DFT results

With r2SCAN meta-GGA, we obtain for Co substituting for Mo at the coincidence interface of tetragonal MoSi₂(110) with β-Si₃N₄(0001) (most stable site, solute coverage 1 atom per 0.53 nm², 3:1 coincidence cell, 29.9° rotation, Si₃N₄ strained 3.1% and 2.8%) (remark: an idealized interface, with no sites tried inside the Si3N4) a shortest Co-Si distance from the solute of 2.38 Å, a shortest Co-Mo distance from the solute of 3.02 Å, a Bader charge of the Co solute of -0.52 e, a Hirshfeld magnetic moment of the Co solute of 0.00 μB and a Voronoi volume of the Co solute of 12.9 Å³.

With r2SCAN meta-GGA, we obtain for Co in place of W at the WSi₂(110) (tetragonal) / TiN(111) (Ti-terminated) coincidence interface (most stable site, solute coverage 1 atom per 0.71 nm², 4:9 coincidence cell, 0.2° rotation, TiN strained 1.2% and 0.4%) (remark: an idealized interface, with no sites tried inside the TiN) a shortest Co-Si distance from the solute of 2.26 Å, a shortest Co-Ti distance from the solute of 2.59 Å, a shortest Co-W distance from the solute of 2.95 Å, a Bader charge of the Co solute of -0.68 e, a Hirshfeld magnetic moment of the Co solute of 0.00 μB and a Voronoi volume of the Co solute of 12.3 Å³.

With r2SCAN meta-GGA, we obtain for Co substituting for W at the (114)[1-10] symmetric tilt grain boundary in C11b WSi2 (most stable site, one solute atom per 0.82 nm²) a shortest Co-Si distance from the solute of 2.29 Å, a shortest Co-W distance from the solute of 2.99 Å, a Bader charge of the Co solute of -0.48 e, a Hirshfeld magnetic moment of the Co solute of 0.00 μB and a Voronoi volume of the Co solute of 12.7 Å³.